{"compound": "monoclinic HgSc2Se2Te2", "space_group": "#5", "system": "(001) plane strained biaxially by -1.5%", "method": "DFT-PBEsol", "remark": "without LO-TO splitting", "highest zone-center phonon [cm-1]": 283}
{"compound": "hexagonal NaBeP", "space_group": "#187", "method": "SCAN", "computed smallest direct gap [eV]": 2.079}
{"compound": "SrGa2O4", "space_group": "P21", "method": "DFT-r2SCAN", "lowest optical phonon at the zone centre (negative if imaginary) [cm⁻¹]": 65.89, "mean electronic relative permittivity": 3.167, "long-wavelength refractive index (mean over directions)": 1.780}
{"compound": "tetragonal LuNi2Si2", "space_group": "#139", "method": "DFT-HSE06", "remark": "without LO-TO splitting", "highest zone-center phonon [cm-1]": 418}
{"compound": "GaGeO3", "space_group": "P-31m", "system": "-3.6% uniaxial strain along [11-20]", "method": "DFT-r2SCAN", "remark": "without LO-TO splitting", "highest zone-center phonon [cm-1]": 816}
{"compound": "Pd3TeSe5", "space_group": "R3", "method": "SOGGA", "density of states within about 0.2 eV of the Fermi level [states/eV per atom]": 0.444}
{"compound": "HfCo2Ga", "space_group": "Fm-3m", "system": "-3% uniaxial strain along [111], other dimensions held", "method": "DFT-r2SCAN", "lowest optical phonon at the zone centre (negative if imaginary) [cm⁻¹]": 196.2}
{"compound": "Mg2SeBr2", "space_group": "P-3m1", "method": "r²SCAN+D3(BJ)", "remark": "without LO-TO splitting", "highest zone-center phonon [cm-1]": 341}